Compound, Case, Theory, Remark, Mean energy of the Bi p level in the conduction band above the valence band edge [eV], Bottom of the Bi p level in the conduction band (above the valence band edge) [eV], "Upper edge of the Bi p states within the conduction band, referred to the VBM [eV]", Bi p level filling (conduction band) [%], Share on Bi of the Bi p level in the conduction band [%]
C2/m β-Ga₂O₃ with 8.33% Bi-for-Ga substitution (3.2×10²¹ dopants per cm³), "periodic array of neutral dopants, site beside 6 O, at the undoped r2SCAN lattice, no spin-orbit coupling", r2SCAN, not checked against measurements, 6.44, 5.77, 7.39, 0.0, 29